Computed values

## monolayer CuBiP₂S₆ with a CuInP₂S₆-type structure, uniform polarization reversal at fixed lattice, starting with the dipole pointing up, s is the path length over all atoms
r2SCAN+rVV10 results
remark: not checked against measurements
energy relative to the start at s = 0.3 Å: 33.1 meV per 10-atom cell
energy relative to the start at s = 0.69 Å: 123.9 meV per 10-atom cell
energy relative to the start at s = 0.99 Å: 170.3 meV per 10-atom cell
energy relative to the start at s = 1.39 Å: 186.7 meV per 10-atom cell
energy relative to the start at s = 1.73 Å: 186.4 meV per 10-atom cell
energy relative to the start at s = 2.01 Å: 176.5 meV per 10-atom cell